When an O atom (bonded to 2 In and 1 Zn; 2.59 Å from the defect) at an O vacancy holding two H (charge 0; as two H on metals; the missing O was bonded to 4 In; nearest metals In at 2.1 Å, In at 2.3 Å, In at 2.3 Å, In at 2.5 Å and Zn at 3.5 Å) in InGaZnO₄ (amorphous, low density, 5.53 g/cm³) is calculated with HSE06 on r²SCAN geometries (remark: such values missed their lab check; a learned potential made the glass; the structure isn't a minimum in HSE06), the NQCC C_Q for ¹⁷O is 4.86 MHz.